Crystal  Space group  Case  Theory  Remark  E$_{surf}$ [J/m²]
SnPb$_{4}$S$_{5}$  I4/m  (110) surface, 19.7 Å thin film  WC  doubtful: it includes the strain energy of another functional's geometry  0.43
CuRhScSi$_{2}$  I$\bar{4}$m2  (100) surface, 5.7 Å thin film  r2SCAN  -  1.90
ZnO  I4/m  (110) surface, 17.4 Å thin film  SevenNet-0 (machine-learned potential)  -  0.42
Pb$_{5}$Se$_{2}$Te$_{3}$  Immm  (100) surface, 8.9 Å thin film  r2SCAN  doubtful: the cells may differ in a second way, such as a distortion that only some of them made, so their differences needn't come from the stated change  0.27
Ga$_{2}$Pd$_{4}$LaCa  P$\bar{6}$m2  (11$\bar{2}$0) surface, 8.7 Å thin film  HSE06  doubtful: it includes the strain energy of another functional's geometry  1.07
Zn$_{5}$Pt$_{6}$Mn  Cmmm  (010) surface, 18.1 Å thin film  HSE06  not the ground state; doubtful: it includes the strain energy of another functional's geometry  1.67
BaGeAs  P$\bar{6}$m2  (11$\bar{2}$0) surface, 4.6 Å thin film  MACE-MPA-0 (machine-learned potential)  -  0.35
TaW  Fd-3m  (110) surface, 4.5 Å film  EAM (force field)  -  2.27
FeCoScGe$_{2}$  I$\bar{4}$m2  (100) surface, 3.9 Å thin film  SevenNet-l3i5 (machine-learned potential)  -  1.44
ilmenite SnZnO$_{3}$  -  (11$\bar{2}$0) surface, 5.3 Å thin film  MACE-MPA-0 (machine-learned potential)  -  1.00
AlB2-type HfB$_{2}$  -  (10$\bar{1}$1) surface, 19.2 Å thin film  optB88-vdW  doubtful: it includes the strain energy of another functional's geometry  3.15
Ti2C  Pnma  (100) surface, 19.8 Å film  PBEsol  -  2.93
CrV$_{5}$  Cmmm  (100) surface, 8.3 Å thin film  PET-OMat-S (machine-learned potential)  -  2.51
AlPt$_{2}$Sc$_{3}$  Immm  (100) surface, 5.3 Å thin film  HSE06  doubtful: it includes the strain energy of another functional's geometry  1.50
NiCo$_{5}$  P$\bar{6}$2m  (10$\bar{1}$0) surface, 3.7 Å thin film  PET-OMat-S (machine-learned potential)  -  2.59
InMgCa  P4/nmm  (100) surface, 13.4 Å thin film  PBEsol  -  0.80